DFT results

[r2SCAN+rVV10] RbTl2RhBr6 in P21/c: electric field gradient Vzz at Rb = 3.16 ×10²¹ V/m², quadrupole asymmetry parameter for rubidium = 0.76, Rb NQCC (absolute value) = 10.2 MHz, highest nuclear quadrupole resonance frequency of rubidium = 5.56 MHz, electric field gradient Vzz at Tl = 3.40 ×10²¹ V/m², quadrupole asymmetry parameter for thallium = 0.61
[DFT (r2SCAN)] La6Zn2C in P21/c: magnetization M = 0.04 μB/atom
[DFT (r2SCAN)] monoclinic monopotassium phosphate in P2_1: CBM effective mass = 0.53 m0
[DFT (r2SCAN)] TiMn2Rh3 in Cmmm: μ0M = 1.26 T, electron spin polarisation at εF = 41 %
[DFT (r2SCAN)] antiperovskite Y3TlC: shear modulus μ = 70.6 GPa, Young's modulus E = 165 GPa, Poisson's ratio ν = 0.17, density = 6.78 g/cc, K = 83.2 GPa, universal elastic anisotropy (AU) = 0.02
[r2SCAN+rVV10] CsDyMgCl6 in P312: in-plane (ab) hole effective mass = 3.5 m0
[hybrid DFT (HSE06)] KBa2MnCl8 in P-1: calculated lowest direct bandgap = 2.10 eV
[r2SCAN with spin–orbit coupling] Na2Mo3Te3O16 in C2: energy separation of the spin-split valence bands = 0.00 meV, SOC-induced conduction-band spin splitting = 66 meV
[DFT (r2SCAN)] YTa6C3S6 in C2/m (remark: metallic, and in good metals electrons carry most of the heat): Pugh ratio (K/G) = 1.64, longitudinal sound velocity vL = 5.03 km s⁻¹, S-wave velocity VS = 2.92 km s⁻¹, mean acoustic wave velocity = 3.24 km s⁻¹, Debye temperature = 377 K, amorphous limit of the lattice thermal conductivity = 0.92 W/(m·K)
[DFT (r2SCAN)] FeNi12Sb3 in P4/mmm, 121Sb Mössbauer effect: average isomer shift relative to InSb = 3.05 mm/s
[DFT (r2SCAN)] Zr3TcZn2 in P4/mmm: ⟨q_Bader⟩(Zr) = 1.24 e, ⟨q_Bader⟩(Tc) = -1.58 e, ⟨q_Bader⟩(Zn) = -1.07 e
[r2SCAN+rVV10] Li2PbGeCl6 in R3: electron effective mass in the ab plane = 1.4 m0, me*[001] = 1.3 m0